formula; symmetry; functional; result
Zn3Pd2La2; C2/m; r²SCAN; "La 5d orbital occupancy per atom 2.5; La 5d-band center vs. EF (occupied states) -2.23 eV; La 4f orbital occupancy per atom 0.2; La 4f-band center vs. EF (occupied states) -1.93 eV; Pd 4d orbital occupancy per atom 9.4; Pd 4d-band center vs. EF (occupied states) -3.48 eV"
Ga2Cu2Hf; P4/nmm; r²SCAN; "Hf 5d orbital occupancy per atom 3.0; Hf 5d-band center vs. EF (occupied states) -2.21 eV; Cu 3d orbital occupancy per atom 9.7; Cu 3d-band center vs. EF (occupied states) -3.65 eV; Ga 4s orbital occupancy per atom 1.1; Ga 4s-band center vs. EF (occupied states) -7.17 eV"
FeMn2V3; P4/mmm; r²SCAN; "V 3d orbital occupancy per atom 3.9; V 3d-band center vs. EF (occupied states) -2.05 eV; Mn 3d orbital occupancy per atom 5.8; Mn 3d-band center vs. EF (occupied states) -2.56 eV; Fe 3d orbital occupancy per atom 6.7; Fe 3d-band center vs. EF (occupied states) -3.17 eV"
C4H6O4Zn; P21/c; r2SCAN+rVV10; "O 2p orbital occupancy per atom 4.8; occupied O 2p band center relative to the valence band maximum -2.98 eV"
V3O7; P1; r2SCAN+U+rVV10; "V 3d orbital occupancy per atom 2.9; occupied V 3d band center relative to the valence band maximum -4.54 eV; O 2p orbital occupancy per atom 4.7; occupied O 2p band center relative to the valence band maximum -4.04 eV"
GaPd8; I4/mmm; r²SCAN; "Pd 4d orbital occupancy per atom 9.3; Pd 4d-band center vs. EF (occupied states) -2.50 eV; Ga 4s orbital occupancy per atom 1.1; Ga 4s-band center vs. EF (occupied states) -7.31 eV; Ga 4p orbital occupancy per atom 2.0; Ga 4p-band center vs. EF (occupied states) -4.02 eV"
Cs2Ge3I8; C2/m; r2SCAN+rVV10; "Cs 5p orbital occupancy per atom 6.0; occupied Cs 5p band center relative to the valence band maximum -7.90 eV; Ge 4s orbital occupancy per atom 2.0; occupied Ge 4s band center relative to the valence band maximum -6.28 eV; Ge 4p orbital occupancy per atom 1.8; I 5p orbital occupancy per atom 5.3"
In4CuRh3; I4/mmm; r²SCAN; "Rh 4d orbital occupancy per atom 8.5; Rh 4d-band center vs. EF (occupied states) -2.44 eV; Cu 3d orbital occupancy per atom 9.8; Cu 3d-band center vs. EF (occupied states) -3.44 eV; In 5s orbital occupancy per atom 1.0; In 5s-band center vs. EF (occupied states) -6.89 eV"